DFT results

According to PBEsol barriers and modes in the five-frequency model, Sb impurity in Ir at 700 °C and +0.5 GPa (remark: positive pressure is hydrostatic tension) has a base-10 logarithm of the solute diffusivity D in cm²/s of -23.53.
According to PBEsol barriers and modes in the five-frequency model, Cd in Ag at 400 °C has a base-10 logarithm of the solute diffusivity D in cm²/s of -14.61.
According to PBEsol barriers and modes in the five-frequency model, Ge impurity in Cu at 465 °C and +1.5 GPa (remark: positive pressure is hydrostatic tension) has a base-10 logarithm of the solute diffusivity D in cm²/s of -14.28.
At the PBEsol barriers and modes in the five-frequency model level, As impurity in Cu at 750 °C and +0.8 GPa (remark: positive pressure is hydrostatic tension) shows a base-10 logarithm of the solute diffusivity D in cm²/s of -10.54.
At the PBEsol barriers and modes in the five-frequency model level, Al impurity in Ag at 400 °C and −1.5 GPa (remark: positive pressure is hydrostatic tension) shows a base-10 logarithm of the solute diffusivity D in cm²/s of -15.18.
At the PBEsol barriers and modes in the five-frequency model level, Pb impurity in Ir at 745 °C and −0.3 GPa (remark: positive pressure is hydrostatic tension) shows a base-10 logarithm of the solute diffusivity D in cm²/s of -22.26.
According to PBEsol barriers and modes in the five-frequency model, Sb impurity in Ag at 310 °C and +0.6 GPa (remark: positive pressure is hydrostatic tension) has a base-10 logarithm of the solute diffusivity D in cm²/s of -15.02.
At the PBEsol barriers and modes in the five-frequency model level, Sb in Cu at 337 °C and +1 GPa (remark: positive pressure is hydrostatic tension) shows a base-10 logarithm of the solute diffusivity D in cm²/s of -15.79.